At the r2SCAN+rVV10 level, the anatase phase of TiO2 ((100)-oriented film under 0% biaxial strain, space group I41/amd) (remark: not checked against measurements) shows a calculated band gap of 2.55 eV. At the HSE06 on r2SCAN+rVV10 geometries level, Zn+Hf co-substituted GaN in the zinc blende structure (cation site fractions: Zn 12.5%, Hf 12.5%) (zero external stress, random alloy modelled by one Ga36Zn6Hf6N48 SQS) (remark: this method missed its lab check) shows a calculated band gap (counting any defect levels) of 2.66 eV. According to r2SCAN+rVV10, Ti-doped antipolar orthorhombic Pbca HfO2 with 6.25% of the cation sites occupied by Ti (zero external stress, random alloy modelled by one Hf30Ti2O64 SQS) (remark: not checked against measurements) has a calculated band gap (counting any defect levels) of 3.42 eV. At the HSE06 on r2SCAN+rVV10 geometries level, NaCl-type AlN with 8.33% Ca and 8.33% Ti substitution on the cation sublattice (zero external stress, random alloy modelled by one Al40Ca4Ti4N48 SQS) (remark: this method missed its lab check) shows a calculated band gap (counting any defect levels) of 2.46 eV. According to HSE, the polar Pca2₁ phase of Hf0.5Zr0.5O2 with 3.12 cat.% Gd and F on 1.56% of anion sites (zero external stress, random alloy modelled by one Zr16Hf15GdO63F SQS) (remark: not checked against measurements; 4f levels left out) has a calculated band gap (counting any defect levels) of 5.72 eV. At the GGA-PBEsol level, Be-Hf co-doped h-BN-like AlN (4.17% Be, 4.17% Hf of cation sites), constrained to be planar (zero external stress, random alloy modelled by one Al44Be2Hf2N48 SQS) (remark: the same calculation in HSE06 missed its lab check) shows a calculated band gap (counting any defect levels) of 3.00 eV. At the r²SCAN level, polar orthorhombic (Pca21) Hf0.5Zr0.5O2 with In on 12.5% of the cation sites and compensating vacancies on 3.12% of the O sites (stress-free, one quasi-random Hf14Zr14In4O62 cell) (remark: not checked against measurements) shows a calculated band gap (counting any defect levels) of 3.70 eV. According to HSE06 on r2SCAN+rVV10 geometries, polar orthorhombic Hf0.5Zr0.5O2 (space group 29) with a cation-site Ge fraction of 3.12% (zero stress, single Zr16Hf15GeO64 SQS, homogeneous polarization switching via Pbcm, O ions crossing the cation planes) has a calculated band gap (at the transition state) of 5.27 eV. At the HSE06 on r2SCAN+rVV10 geometries level, zinc blende AlN doped with 25% B on the cation sites (zero external stress, random alloy modelled by one Al36B12N48 SQS) (remark: this method missed its lab check) shows a calculated band gap (counting any defect levels) of 4.32 eV. At the HSE06 on r2SCAN+rVV10 geometries level, Y,Ta-codoped polar orthorhombic ZrO2 (Pca2₁) with 3.12% Y and 3.12% Ta on the cation sites (zero external stress, one special quasi-random Zr30YTaO64 cell, domain-wall-free switching with interchange of the spacer and polar layers) (remark: the band's highest image may be no saddle; another path to the same state is lower) shows a calculated band gap (at the transition state) of 5.87 eV. At the HSE06 on r2SCAN+rVV10 geometries level, wurtzite GaN with Sc on 16.7% of the cation sites, with the dopants confined to every second basal plane (stress-free, Ga40Sc8N48 cell, lowest unconstrained path found for polarization reversal in 48 formula units) shows a calculated band gap (at the transition state) of 3.17 eV. At the G0W0@r2SCAN on r2SCAN+rVV10 geometries level, polar orthorhombic (Pca21) HfO2 ((001) film at -1% biaxial strain) (remark: not checked against measurements) shows a calculated band gap of 6.50 eV. At the HSE06 on r2SCAN+rVV10 geometries level, Ti-site-substituted BaTiO3 in the perovskite structure (4 Zr per 8 f.u.) (one quasi-random cell, stress-free, space group Cc) (remark: not checked against measurements) shows a calculated band gap of 4.16 eV. At the r²SCAN level, La-doped m-Hf0.5Zr0.5O2 (P21/c), 12.5 cat% La, with 3.12% compensating O vacancies (epitaxially strained to the (111) plane of the polar phase at +2% biaxial strain, in its own lowest-energy orientation, single Hf14Zr14La4O62 SQS) (remark: not checked against measurements) shows a calculated band gap (counting any defect levels) of 4.16 eV. At the GGA-PBEsol level, antipolar Pbca ZrO2 co-doped with 12.5% Gd and 6.25% Ce on the cation sublattice and charge-compensated by 3.12% vacancies on the O sublattice (zero external stress, random alloy modelled by one Zr26Gd4Ce2O62 SQS) (remark: not checked against measurements; the antipolar phase is strongly distorted; 4f levels left out) shows a calculated band gap (counting any defect levels) of 1.93 eV. At the HSE level, t-Hf0.5Zr0.5O2:Ga (P42/nmc) with 6.25% Ga on the cation sublattice and 1.56% charge-compensating V_O on the O sublattice (zero external stress, random alloy modelled by one Hf15Zr15Ga2O63 SQS) (remark: not checked against measurements; the tetragonal cell is distorted, and is tetragonal only on average) shows a calculated band gap (counting any defect levels) of 5.79 eV. At the HSE06 on r2SCAN+rVV10 geometries level, bulk w-Al0.67Sc0.33N (ordered alloy with zigzag chains of the rarer cation, at +1% biaxial strain in its (0001) plane) (remark: not checked against measurements) shows a calculated band gap of 3.88 eV. At the HSE06 on r2SCAN+rVV10 geometries level, a 5-layer stack of BN in Ab Ca Ab Ca Ab stacking (stacking listed bottom to top, anions in uppercase) (remark: not checked against measurements) shows a calculated band gap of 5.70 eV. At the HSE level, layer-ordered wurtzite AlN with In on 25% of cation sites, filling one basal plane after the next adjacent one (unstrained Al36In12N48 supercell) (remark: this method missed its lab check) shows a calculated band gap (counting any defect levels) of 2.68 eV. According to HSE06 on r2SCAN+rVV10 geometries, Sc-doped wurtzite AlN with Sc on 25% of cation sites ((0001) film, -3% biaxial strain, one Al36Sc12N48 SQS) (remark: this method missed its lab check) has a calculated band gap (counting any defect levels) of 4.96 eV. According to DFT-LDA, Sr-doped m-Hf0.75Zr0.25O2 (P21/c), 3.12 cat% Sr, with 1.56% compensating O vacancies (zero external stress, random alloy modelled by one Hf23Zr8SrO63 SQS) (remark: not checked against measurements) has a calculated band gap (counting any defect levels) of 3.65 eV. At the r²SCAN level, tetragonal (P42/nmc) HfO2 with Lu on 3.12% of the cation sites and Ta on 3.12% of the cation sites (stress-free, one quasi-random Hf30LuTaO64 cell) (remark: not checked against measurements; the tetragonal cell is distorted, and is tetragonal only on average) shows a calculated band gap (counting any defect levels) of 4.39 eV. At the HSE06 on r2SCAN+rVV10 geometries level, charge-compensated Al/Sc co-doped polar orthorhombic ZrO2 (Pca2_1) with Al on 3.12% and Sc on 3.12% of cation sites and vacancies on 1.56% of O sites (zero external stress, one special quasi-random Zr30AlScO63 cell, domain-wall-free switching with interchange of the spacer and polar layers) shows a calculated band gap (at the transition state) of 5.14 eV. At the HSE06 on r2SCAN+rVV10 geometries level, monoclinic (P21/c) Hf0.5Zr0.5O2 with Mg on 6.25% of the cation sites and compensating vacancies on 3.12% of the O sites (clamped to the polar phase's (111) plane at +2% biaxial strain, in its own lowest orientation, one quasi-random Hf15Zr15Mg2O62 cell) (remark: not checked against measurements) shows a calculated band gap (counting any defect levels) of 5.27 eV.